First-principles data

| Crystal | Case | Functional | Remark | Thermochemical threshold energy at 0 K [eV] |
|---|---|---|---|---|
| the gas-phase dissociative ionization e⁻ + Zn(OAc)2 → Zn(OAc) + OAc⁺ (rearranged) + 2 e⁻ | - | PBE0-D3(BJ)//ωB97X-D3(BJ) | not checked against measurements | 12.09 |
| gas-phase electron-impact dissociative ionization CHF2CH2 + e⁻ → H⁺ + CHF2CH + 2e⁻ | parent molecule: 2,2-difluoroethyl radical | B2GP-PLYP-D3(BJ)//ωB97X-D3(BJ) | not checked against measurements | 18.26 |
| gas-phase dissociative ionization e⁻ + AlMe2(SiH3) → AlMe(SiH3) + CH3⁺ + 2 e⁻ | - | r2SCAN-D4//ωB97X-D3(BJ) | not checked against measurements | 13.32 |
| electron-impact dissociative attachment of SiOBr2 gas forming SiBr2 and O⁻ | - | r2SCAN-D4//ωB97X-D3(BJ) | not checked against measurements | 4.11 |
| gas-phase dissociative electron attachment e⁻ + HfH(NMe2) → Hf(NMe2) + H⁻ | - | ωB97M-V//ωB97X-D3(BJ) | not checked against measurements; the spin-orbit correction may lower a closed shell slightly too much | 2.14 |
| gas-phase ion-pair formation e⁻ + AuMe2 → AuMe⁺ + CH3⁻ + e⁻ | - | CCSD(T)//ωB97X-D3(BJ) | not checked against measurements | 10.41 |
| gas-phase dissociative electron attachment e⁻ + AsH2(NEt2) → AsH(NEt2)⁻ + H | - | PBE0-D3(BJ)//ωB97X-D3(BJ) | not checked against measurements | 1.82 |
| the gas-phase dissociative ionization e⁻ + SiCl3(OPh) → SiCl3⁺ + OPh + 2 e⁻ | - | PBE0-D3(BJ)//ωB97X-D3(BJ) | not checked against measurements | 11.90 |
| electron-impact ion-pair formation from gas-phase P(OH) giving P⁺ + OH⁻ | - | PBE0-D3(BJ)//ωB97X-D3(BJ) | not checked against measurements | 12.70 |
| Br⁻ + RhClBr⁺ ion-pair channel of gas-phase RhClBr2 under electron impact | - | r2SCAN-D4//ωB97X-D3(BJ) | not checked against measurements; a ground state's spin is unsure | 8.24 |
| the gas-phase dissociative ionization e⁻ + C2F5 → CF3 + CF2⁺ + 2 e⁻ | parent molecule: pentafluoroethyl radical | CCSD(T)//ωB97X-D3(BJ) | not checked against measurements | 13.78 |
| gas-phase dissociative electron attachment e⁻ + (SiMe2OMe)2O → CH3OSi(CH3)OSi(CH3)2OCH3 + CH3⁻ | parent molecule: 1,3-dimethoxytetramethyldisiloxane | PBE0-D3(BJ)//ωB97X-D3(BJ) | not checked against measurements | 3.98 |
| electron-attachment-induced CO loss from gas-phase TiF4(CO) giving TiF4⁻ | - | r2SCAN-D4//ωB97X-D3(BJ) | not checked against measurements | -1.01 |
| gas-phase dissociative ionization e⁻ + SiF3(NEt2) → SiF2(NEt2)⁺ + F + 2 e⁻ | - | PBE0-D3(BJ)//ωB97X-D3(BJ) | not checked against measurements | 13.73 |
| gas-phase dissociative ionization e⁻ + GaMe2(SH) → GaMe(SH)⁺ + CH3 + 2 e⁻ | - | B2GP-PLYP-D3(BJ)//ωB97X-D3(BJ) | not checked against measurements | 9.71 |
| gas-phase electron-impact dissociative ionization GaF2I + e⁻ → F⁺ + GaFI + 2e⁻ | - | B2GP-PLYP-D3(BJ)//ωB97X-D3(BJ) | not checked against measurements | 22.45 |
| gas-phase dissociative electron attachment e⁻ + nPrCHO → CH3CH2CH2CO⁻ + H | parent molecule: butanal | B2GP-PLYP-D3(BJ)//ωB97X-D3(BJ) | not checked against measurements | 3.36 |
| the gas-phase dissociative ionization e⁻ + YH2(NH2) → YH(NH2) + H⁺ + 2 e⁻ | - | PBE0-D3(BJ)//ωB97X-D3(BJ) | not checked against measurements | 16.54 |
| electron-impact dissociative attachment of CH2FCF3 gas forming CH2FCF2 and F⁻ | parent molecule: 1,1,1,2-tetrafluoroethane | r2SCAN-D4//ωB97X-D3(BJ) | not checked against measurements | 1.92 |
| gas-phase dissociative ionization e⁻ + SiF3(dmae) → SiF2(dmae)⁺ + F + 2 e⁻ | dmae: 2-dimethylaminoethoxo | ωB97M-V//ωB97X-D3(BJ) | not checked against measurements | 11.58 |
| the gas-phase dissociative electron attachment e⁻ + Te(SH) → Te⁻ + SH | - | B2GP-PLYP-D3(BJ)//ωB97X-D3(BJ) | not checked against measurements | 0.39 |
| dissociative electron ionisation of an isolated NH2 molecule into NH⁺, atomic hydrogen and 2 outgoing electrons | - | r2SCAN-D4//ωB97X-D3(BJ) | not checked against measurements; a ground state's spin is unsure | 17.59 |
| gas-phase dissociative ionization e⁻ + GaMe3(AsH3) → GaMe2(AsH3) + CH3⁺ + 2 e⁻ | - | B2GP-PLYP-D3(BJ)//ωB97X-D3(BJ) | not checked against measurements | 13.00 |
| gas-phase dissociative ionization e⁻ + Ru(CO)2(CNMe) → Ru(CO)(CNMe)⁺ + CO + 2 e⁻ | CNMe: methyl isocyanide | r2SCAN-D4//ωB97X-D3(BJ) | not checked against measurements | 8.56 |